Computed values

According to DLPNO-CCSD(T)/CBS//B3LYP-D4 plus ωB97M-V/SMD solvation, Si–Sn bond cleavage in SiH₂(OH)-SnH₃ (a cluster model of SiGeSn) by HF₂⁻ in aqueous solution (3 more waters included explicitly, 1 mol dm⁻³ etchant, proceeds directly with no adduct) (remark: this method missed its lab check; in ωB97M-V/SMD it lies below a neighboring minimum, so is no barrier from that side) has a ΔG‡ for H transfer via TS3 measured from the separated reactants at 25 °C of -6.2 kJ mol⁻¹.